Simulation summary

crystal  case  theory  remark  percentage of sites with q = 0 as the lowest-energy charge state [%]  percentage of sites with q = +2 as the lowest-energy charge state [%]
oxygen vacancy in amorphous In–Al–Zn–O (In:Al:Zn = 3:1:2)  Fermi level at the conduction band minimum (CBM), statistics over 24 possible electron trap sites  DD-PBE0  a learned potential made the glass; not checked against measurements  71  29